Calculated properties

- antiperovskite Ca3SnO: PBEsol polycrystalline longitudinal sound velocity 5.708 km/s, transverse sound velocity vt of the polycrystalline aggregate 3.583 km/s, elastic Debye temperature θD 420.2 K
- Ag3NbS4 [P-43m, No. 215]: TPSS calculated direct gap Eg,dir 2.076 eV